Computed values

We ran GFN1-xTB (tight binding) on In6PAs5 [No. 21] and found that its Hill-averaged shear modulus G_H is 15.21 GPa, its Young's modulus (Voigt–Reuss–Hill average) is 41.77 GPa, its ν (Hill average) is 0.373, its hardness (Vickers, empirical estimate) is 2.297 GPa, its v_L (polycrystal) is 3.711 km s⁻¹ and its shear sound speed (polycrystalline) is 1.671 km s⁻¹.
We ran EAM (force field) on Ag5Pt [No. 65] and found that its Hill-averaged shear modulus G_H is 38.28 GPa, its Young's modulus (Voigt–Reuss–Hill average) is 103.7 GPa, its ν (Hill average) is 0.355, its v_L (polycrystal) is 3.693 km s⁻¹, its shear sound speed (polycrystalline) is 1.751 km s⁻¹ and its Debye temperature from elastic wave velocities is 231.4 K.
When Ti3WN4 [No. 156] is calculated with PET-OMat-S (machine-learned potential), the Hill-averaged shear modulus G_H is 43.14 GPa, the Young's modulus (Voigt–Reuss–Hill average) is 121.3 GPa, the C11 is 273.6 GPa, the C12 is 173.8 GPa, the C13 is 187.0 GPa and the C33 is 298.0 GPa.
When Rb4H4TeSSe2 [Cm] is calculated with PET-OMat-S+D3(BJ) (machine-learned potential), the Hill-averaged shear modulus G_H is 4.36 GPa, the Young's modulus (Voigt–Reuss–Hill average) is 11.64 GPa, the ν (Hill average) is 0.334, the v_L (polycrystal) is 2.342 km s⁻¹, the shear sound speed (polycrystalline) is 1.169 km s⁻¹ and the Debye temperature from elastic wave velocities is 127.4 K.
When ordered W0.75Mo0.25O2 [No. 25] is calculated with PET-OMAD-S+D3(BJ) (machine-learned potential), the Hill-averaged shear modulus G_H is 56.83 GPa, the Young's modulus (Voigt–Reuss–Hill average) is 143.3 GPa, the highest Γ-point phonon frequency of the simulation cell is 706.2 cm-1 and the ν (Hill average) is 0.261.
We ran PET-MAD-S 1.6 (machine-learned potential) on ScSbS2 [P1] (remark: doubtful) and found that its Hill-averaged shear modulus G_H is 13.74 GPa, its Young's modulus (Voigt–Reuss–Hill average) is 36.33 GPa, its ν (Hill average) is 0.322, its v_L (polycrystal) is 3.721 km s⁻¹, its shear sound speed (polycrystalline) is 1.907 km s⁻¹ and its Debye temperature from elastic wave velocities is 216.4 K.
We ran SevenNet-0 (machine-learned potential) on K3RbZnAs2 [R3m] and found that its Hill-averaged shear modulus G_H is 6.42 GPa, its Young's modulus (Voigt–Reuss–Hill average) is 16.65 GPa, its C11 is 23.73 GPa, its C12 is 10.20 GPa, its C13 is 7.24 GPa and its C33 is 26.82 GPa.
When TiHf2N2 [No. 166] is calculated with GGA-PBEsol, the Hill-averaged shear modulus G_H is 118.5 GPa, the Young's modulus (Voigt–Reuss–Hill average) is 298.4 GPa, the C11 is 370.8 GPa, the C12 is 74.01 GPa, the C13 is 150.4 GPa and the C33 is 384.6 GPa.
We ran SevenNet-0 (machine-learned potential) on Mo3Ti3Ge2Si [No. 189] and found that its Hill-averaged shear modulus G_H is 41.76 GPa, its Young's modulus (Voigt–Reuss–Hill average) is 114.9 GPa, its C11 is 227.8 GPa, its C12 is 146.3 GPa, its C13 is 126.0 GPa and its C33 is 169.3 GPa.
When ScInNa2SeS3 [No. 6] is calculated with MACE-MPA-0 (machine-learned potential), the Hill-averaged shear modulus G_H is 24.90 GPa, the Young's modulus (Voigt–Reuss–Hill average) is 63.05 GPa, the ν (Hill average) is 0.266, the v_L (polycrystal) is 4.656 km s⁻¹, the shear sound speed (polycrystalline) is 2.629 km s⁻¹ and the Debye temperature from elastic wave velocities is 310.9 K.
When Ga6Sr5Ba [No. 8] is calculated with GGA-PBEsol, the Hill-averaged shear modulus G_H is 15.17 GPa, the Young's modulus (Voigt–Reuss–Hill average) is 37.96 GPa, the highest Γ-point phonon frequency of the simulation cell is 230.4 cm-1, the E_mix (ref. BaGa and SrGa, both R-3m) is 1.721 meV atom⁻¹, the ν (Hill average) is 0.252 and the v_L (polycrystal) is 3.343 km s⁻¹.
We ran PET-OMat-S (machine-learned potential) on SbAlF6 [No. 148] and found that its Hill-averaged shear modulus G_H is 23.07 GPa, its Young's modulus (Voigt–Reuss–Hill average) is 48.79 GPa, its C11 is 46.36 GPa, its C12 is -13.51 GPa, its C13 is 15.32 GPa and its C33 is 56.02 GPa.
When CoPdNi2N [P4/mmm] is calculated with MACE-MPA-0 (machine-learned potential), the Hill-averaged shear modulus G_H is 76.37 GPa, the Young's modulus (Voigt–Reuss–Hill average) is 202.9 GPa, the C11 is 307.5 GPa, the C12 is 135.4 GPa, the C13 is 148.8 GPa and the C33 is 292.5 GPa.
We ran GGA-PBEsol on AlNbO4 [P2/c] and found that its Hill-averaged shear modulus G_H is 91.97 GPa, its Young's modulus (Voigt–Reuss–Hill average) is 240.9 GPa, its relative energy vs. the C2/m polymorph is 18.02 meV atom⁻¹, its ν (Hill average) is 0.310 and its v_L (polycrystal) is 8.103 km s⁻¹.
When Hg5S2SeTe2 [No. 160] is calculated with Stillinger-Weber (force field), the Hill-averaged shear modulus G_H is 16.37 GPa, the Young's modulus (Voigt–Reuss–Hill average) is 44.34 GPa, the C11 is 69.97 GPa, the C12 is 40.00 GPa, the C13 is 38.49 GPa and the C33 is 82.42 GPa.
We ran EAM (force field) on Pt2Ag3Au3 [Fmmm] and found that its Hill-averaged shear modulus G_H is 39.09 GPa, its Young's modulus (Voigt–Reuss–Hill average) is 108.5 GPa, its highest Γ-point phonon frequency of the simulation cell is 192.0 cm-1, its ν (Hill average) is 0.388, its v_L (polycrystal) is 3.561 km s⁻¹ and its shear sound speed (polycrystalline) is 1.525 km s⁻¹.
When Al2Co5FeV4 [No. 139] is calculated with MACE-MPA-0 (machine-learned potential) (remark: doubtful: it relaxed to a cell whose proportions differ from the given one's by over 8%), the Hill-averaged shear modulus G_H is 68.69 GPa, the Young's modulus (Voigt–Reuss–Hill average) is 183.9 GPa, the highest Γ-point phonon frequency of the simulation cell is 384.1 cm-1, the ν (Hill average) is 0.339, the v_L (polycrystal) is 6.266 km s⁻¹ and the shear sound speed (polycrystalline) is 3.095 km s⁻¹.
When Ca2SrBaS4 [No. 65] is calculated with PET-OMAD-S+D3(BJ) (machine-learned potential), the Hill-averaged shear modulus G_H is 34.84 GPa, the Young's modulus (Voigt–Reuss–Hill average) is 87.45 GPa, the highest Γ-point phonon frequency of the simulation cell is 286.4 cm-1, the E_mix (ref. BaSr3S4 and BaCa3S4, both Cmmm) is 37.44 meV atom⁻¹, the ν (Hill average) is 0.255 and the v_L (polycrystal) is 5.444 km s⁻¹.
We ran SevenNet-0 (machine-learned potential) on Pd2Mn [No. 12] (remark: not the ground state) and found that its Hill-averaged shear modulus G_H is 32.24 GPa, its Young's modulus (Voigt–Reuss–Hill average) is 87.92 GPa, its ν (Hill average) is 0.363, its v_L (polycrystal) is 3.934 km s⁻¹, its shear sound speed (polycrystalline) is 1.822 km s⁻¹ and its Debye temperature from elastic wave velocities is 246.3 K.
When Al3AgZr2 [No. 166] is calculated with PET-OMat-S (machine-learned potential), the Hill-averaged shear modulus G_H is 77.01 GPa, the Young's modulus (Voigt–Reuss–Hill average) is 187.5 GPa, the C11 is 212.2 GPa, the C12 is 50.00 GPa, the C13 is 62.23 GPa and the C33 is 223.1 GPa.
When CuCsC2 [No. 123] is calculated with GGA-PBEsol, the Hill-averaged shear modulus G_H is 13.27 GPa, the Young's modulus (Voigt–Reuss–Hill average) is 34.72 GPa, the C11 is 25.69 GPa, the C12 is 15.06 GPa and the C13 is 0.13 GPa.
We ran HSE on Sn4AuCu3Sb4 [No. 215] and found that its Hill-averaged shear modulus G_H is 15.23 GPa, its Young's modulus (Voigt–Reuss–Hill average) is 42.51 GPa, its E_mix (ref. AuSnSb and CuSnSb, both F-43m) is 9.161 meV atom⁻¹ and its ν (Hill average) is 0.396.
When BiSc2NaO6 [No. 146] is calculated with SevenNet-0 (machine-learned potential), the Hill-averaged shear modulus G_H is 47.60 GPa, the Young's modulus (Voigt–Reuss–Hill average) is 124.8 GPa, the C11 is 188.0 GPa, the C12 is 94.41 GPa, the C13 is 69.87 GPa and the C33 is 157.8 GPa.
When Al3As2Bi [No. 44] is calculated with N12, the Hill-averaged shear modulus G_H is 35.27 GPa, the Young's modulus (Voigt–Reuss–Hill average) is 88.88 GPa, the ν (Hill average) is 0.260, the v_L (polycrystal) is 4.733 km s⁻¹ and the shear sound speed (polycrystalline) is 2.695 km s⁻¹.
When HgMgSeTe [No. 8] is calculated with r²SCAN, the Hill-averaged shear modulus G_H is 13.65 GPa, the Young's modulus (Voigt–Reuss–Hill average) is 37.01 GPa, the highest Γ-point phonon frequency of the simulation cell is 287.3 cm-1, the ν (Hill average) is 0.356, the v_L (polycrystal) is 3.260 km s⁻¹ and the shear sound speed (polycrystalline) is 1.542 km s⁻¹.
We ran PET-OMAD-S (machine-learned potential) on ZnAg2SiSe4 [No. 7] and found that its Hill-averaged shear modulus G_H is 16.67 GPa, its Young's modulus (Voigt–Reuss–Hill average) is 45.62 GPa, its highest Γ-point phonon frequency of the simulation cell is 406.8 cm-1, its ν (Hill average) is 0.368, its v_L (polycrystal) is 3.804 km s⁻¹ and its shear sound speed (polycrystalline) is 1.738 km s⁻¹.
When Hg2Cd3STe4 [No. 44] is calculated with PET-OMAD-S (machine-learned potential), the Hill-averaged shear modulus G_H is 13.39 GPa, the Young's modulus (Voigt–Reuss–Hill average) is 36.42 GPa, the ν (Hill average) is 0.360, the v_L (polycrystal) is 3.046 km s⁻¹, the shear sound speed (polycrystalline) is 1.426 km s⁻¹ and the Debye temperature from elastic wave velocities is 150.1 K.
We ran PET-OMAD-S (machine-learned potential) on Ga2PdAgTi2 [No. 187] and found that its Hill-averaged shear modulus G_H is 49.58 GPa, its Young's modulus (Voigt–Reuss–Hill average) is 132.0 GPa, its C11 is 234.3 GPa, its C12 is 110.2 GPa, its C13 is 80.52 GPa and its C33 is 180.7 GPa.
We ran SevenNet-0 (machine-learned potential) on Hf2GeN [No. 194] and found that its Hill-averaged shear modulus G_H is 48.77 GPa, its Young's modulus (Voigt–Reuss–Hill average) is 130.2 GPa, its C11 is 206.4 GPa, its C12 is 96.05 GPa, its C13 is 108.5 GPa and its C33 is 151.9 GPa.
When Hg2Cd2SeTe3 [No. 156] is calculated with Stillinger-Weber (force field), the Hill-averaged shear modulus G_H is 18.05 GPa, the Young's modulus (Voigt–Reuss–Hill average) is 47.69 GPa, the C11 is 70.42 GPa, the C12 is 33.69 GPa, the C13 is 29.85 GPa and the C33 is 72.48 GPa.
When AgCuSe4O10 [No. 2] is calculated with SevenNet-0+D3(BJ) (machine-learned potential), the Hill-averaged shear modulus G_H is 7.83 GPa, the Young's modulus (Voigt–Reuss–Hill average) is 20.25 GPa, the highest Γ-point phonon frequency of the simulation cell is 740.4 cm-1, the E_mix (ref. AgSe2O5 and CuSe2O5, both C2/c) is 0.540 meV atom⁻¹ and the ν (Hill average) is 0.293.
When Ga2AsP [Cm] is calculated with PET-OMAD-S (machine-learned potential), the Hill-averaged shear modulus G_H is 40.60 GPa, the Young's modulus (Voigt–Reuss–Hill average) is 102.0 GPa, the highest Γ-point phonon frequency of the simulation cell is 343.0 cm-1, the E_mix (ref. GaAs and GaP, both P63mc) is 5.606 meV atom⁻¹, the ν (Hill average) is 0.257 and the hardness (Vickers, empirical estimate) is 6.131 GPa.